{"formula": "rutile SnO2", "sg": "P42/mnm", "case": "vacancy of O, charge +1, spin 1/2, about C2v symmetry, nucleus: Sn with 6 O at 2.05 to 2.09 Å, 3.7 Å from the atom with the most spin, mean of 4 alike", "xc": "DD-PBE0 on HSE06 geometries", "remark": "the isotropic part lacks core polarization", "isotropic ¹¹⁹Sn hyperfine coupling a [MHz]": -238, "axial ¹¹⁹Sn hyperfine coupling b (A∥ = a + 2b) [MHz]": -3.43}